MgAl3Sc2Cd2 intermetallic [Immm]
functional: r²SCAN-L
remark: doubtful: the cell and its end members may not have kept one structure
mixing enthalpy with respect to I4/mmm Mg2ScCd and I4/mmm Al2ScCd: 13.78 meV atom⁻¹